Q: What does LC-ωPBE-D3(BJ)/SMD//B3LYP-D4 give for aqueous-phase Si–N bond cleavage by H2O in the silicon nitride model cluster Si(NH$_{2}$)$_{3}$-N(SiH$_{3}$)$_{2}$ (3 further explicit waters, in pure water, associative path) (remark: this method missed its lab check; probably overstates the barrier, as another protonated group would leave first; ωB97M-V's Si-N barriers are far below those from measured etch rates)?
A: The Gibbs energy barrier at 25 °C (largest rise from the reactants or any minimum reached first, even off the path) is 96.4 kJ/mol and the log10 of the Eyring rate per bond in s⁻¹ (25 °C, in pure water) is -4.1.